Simulation summary

Cu5Pb in R32 by DFT-HSE06 -> DOS within ~0.2 eV of EF 0.230 states/eV per atom
BaCdLa2O5 in #71 by vdW-DF-cx -> theoretical bandgap energy 1.88 eV